First-principles data

B on Si's site near the interface of HfO2/SiO2 on Si0.75Ge0.25(001) strained to Si (depth 3.1 Å in Si0.75Ge0.25 from interface 1, upper Si0.75Ge0.25(001)/SiO2 interface) was studied in TASK (remark: one site in one model; shallow levels aren't counted), where its charge state stable throughout the band gap of Si0.75Ge0.25 equals -1 e. an O vacancy near the interface of SiO2 on Si0.75Ge0.25(001) strained to Si (1.8 Å into the amorphous SiO2 from interface 1, at a site bonded to 2 Si) was studied in DFT-r2SCAN (remark: one site in one model; shallow levels aren't counted), where its charge state stable throughout the band gap of Si0.75Ge0.25 equals 0.00 e.